Simulation summary

rhombohedral Ba3Ca3Bi2SbH3 in R32, rhombohedral | HSE06 hybrid DFT | calculated E_gap 1.23 eV
tetragonal Cu2InAlSe4 in I-4, tetragonal, +1.5% isotropic strain within the (001) plane | SevenNet-l3i5+D3(BJ) (machine-learned potential) | E_strain 1.896 meV/atom | ⟨σ_∥⟩ (tension positive) 0.882 GPa
orthorhombic MoCu3 in Pmmm, orthorhombic | GGA-PBEsol | Fermi-surface average of v_F 3.763 10⁵ m/s | orientationally averaged unscreened plasma frequency 5.751 eV | product of resistivity and electron mean free path, averaged over directions 8.202 10⁻¹⁶ Ω m²
trigonal SrAl2C2 in P-3m1, trigonal, +1% isotropic strain within the (0001) plane | PET-OMat-S (machine-learned potential) | E_strain 2.416 meV/atom | ⟨σ_∥⟩ (tension positive) 2.591 GPa
orthorhombic La4BiSbO4 in Cmmm, orthorhombic | MS-PBEl | N(E) within ~0.4 eV of E_F 0.165 states/eV per atom
rhombohedral K2NaYI6 in R3, rhombohedral | WC (remark: doubtful: it includes the strain energy of another functional's geometry) | formation energy -1.81 eV/atom
triclinic Li2Ca2Br5Cl in P1, triclinic | HSE06 hybrid DFT | reciprocal of the direction-averaged inverse hole effective mass 1.330 m_0 | Hill-averaged shear modulus G_H 10.36 GPa | VRH Young's modulus 26.72 GPa | Γ-point frequency of the computational cell's topmost phonon branch 261.1 cm⁻¹ | E_mix (ref. LiCaCl3 and LiCaBr3, both R3c) 2.377 meV/atom | VRH Poisson's ratio 0.289
Sn3SiO8 in Cmmm | r2SCAN meta-GGA | cell volume per atom 10.9 Å^3/atom
hexagonal LaPt2Zn3 in P6/mmm, hexagonal, using the SrPt2Zn3 cell parameters | DFT-LDA | calculated E_gap 0.00 eV
tetragonal Nb2Cu in I4/mcm, tetragonal | r2SCAN meta-GGA | cell volume per atom 16.0 Å^3/atom
tetragonal RhCu4 in I4/m, tetragonal | MACE-MPA-0 (machine-learned potential) | c44 81.93 GPa | VRH Poisson's ratio 0.347 | v_L (polycrystal) 4.833 km s⁻¹ | S-wave velocity of the polycrystalline material 2.337 km s⁻¹ | θ_D^el 336.8 K
tetragonal Cs2KMoBrF5 in I4mm, tetragonal, +3% isotropic strain within the (001) plane | HSE06 hybrid DFT | net magnetization 0.30 μB/atom